r2SCAN with independent particles and r2SCAN+rVV10's gap, at 1550 nm run on Cl1 Hg2 P3 (C2/c, #15), gap: own, wavelength: 1550, thickness: 500 finished: refractive index at 1550 nm, if that lies below the direct gap = 3.31, birefringence at 1550 nm, if that lies below the direct gap = 0.177